| Compound | Space group | Functional | Volume [Å³/atom] |
|---|---|---|---|
| PdRuO4 | Cmmm | r2SCAN | 10.6 |
| Th4TiN5 | Immm | r2SCAN | 16.0 |